methylated a-SiO₂ slab modeling SiOCH, bearing 2.8 Si-CH₃ groups and 1.4 OH groups per nm², reaction O-[C3H9Si]* + SiH2I2 → O-SiH2I* + [C3H9Si]I at a full inhibitor layer of (dimethylamino)trimethylsilane (bound by SiMe3(NMe2) + H* → SiC3H9* + C2H7N; 0.7 per nm²), lateral cell area 1.45 nm², under 10 Pa of gas | transition-state theory on r²SCAN+rVV10 (remark: not checked against measurements; one patch of a glass that a learned potential made; the slab may have a lower form; with estimated vibrations) | log10 A (s⁻¹), reaction from the adsorbed state, 400 °C: 12.1 | common logarithm of the forward reaction rate coefficient (per second, from the adsorbed state) at 400 °C: -4.9
aqueous conversion of [Ru(NH2OH)3(H2O)3]³⁺ (octahedral, doublet, ligand bound by 2 O on N and 1 amine N, protonated at O on N and amine N ×2) to [Ru(NH2OH)3(H2O)3]³⁺ (octahedral, doublet, ligand bound by 1 O on N and 2 amine N, protonated at O on N ×2 and amine N), ligand, in any protonation state: hydroxylamine | PBE0-D3(BJ)/SMD//B3LYP-D4 with no outer waters (remark: not checked against measurements) | standard Gibbs energy difference (products − reactants) at 25 °C: -10.1 kJ mol⁻¹
intermediate complex in the ligand exchange Co(CH₂CHCH₂)(CO)₃ + AlH₃ → CoH(CO)₃ + AlH₂(CH₂CHCH₂) in the gas phase, singlet, containing both reactant and product bonds, off the reaction pathway | ωB97X-V | r_Co–Al (extra reactant–reactant bond): 2.50 Å | Mayer bond order of the additional Co–Al bond between the two reactants: 0.46 | Hirshfeld charge of the first reactant fragment: 0.11 e
one Y adatom on free-standing monolayer h-BN with a tetravacancy (one N and its three neighbours removed) with O substituted at all 6 rim sites, adsorption minimum, periodically repeated 68-atom sheet | r²SCAN+rVV10 | HOMO energy referenced to vacuum at the atom-bearing face: -2.29 eV | lowest unoccupied level relative to vacuum on the atom side: -1.42 eV